Nb2TiHf3N6 (P-3m1) by WC => ΔHf -1.93 eV/atom
Sn2Cu5Pd (Pm), +1% uniaxial strain parallel to [100] by SevenNet-0 (machine-learned potential) => volume per atom 14.8 Å³ per atom
AlIn5P6 (P-4m2), +1.2% uniaxial strain parallel to [001] by WC => electron effective mass m* 0.06 mₑ
ZnSnS3 (R-3) by PET-OMat-S+D3(BJ) (machine-learned potential) => ΔHf -0.58 eV/atom
AuLi2Sb (F-43m), +2.4% uniaxial strain parallel to [111] by r2SCAN => density of states N(E) averaged over approximately EF ± 0.2 eV 0.057 states/eV per atom, E(ε) − E(0) 3.547 meV atom⁻¹, uniaxial normal stress (compression negative) 2.626 GPa
bcc Sn by LDA (remark: doubtful: it includes the strain energy of another functional's geometry) => E − E(Pm-3m) 22.86 meV atom⁻¹
LiCuBr2, sheet, -1% uniaxial strain in its plane, at right angles to a shortest lattice vector by HSE06+D3(BJ) (remark: doubtful: the reference from which the result counts may be unsound) => ionisation energy 6.76 eV
Al3PAsSb (Imm2), in the unit cell of Ga3PAsSb by HSE06 => theoretical band gap 1.68 eV